Q: What does GGA-PBE give for a neutral As-site vacancy (VAs) in tetragonal In2PAs [P-4m2] (32-site supercell)?
A: The average outward displacement of the defect's nearest neighbors is -0.302 Å and the maximum atomic displacement in the host lattice is 0.415 Å.

Task: estimate the r²SCAN result for neutral antisite Hf on the Zr sublattice (HfZr) in tetragonal HZO [I-4m2] (30-site supercell).
Answer: average outward displacement of the defect's nearest neighbors -0.013 Å and maximum atomic displacement in the host lattice 0.020 Å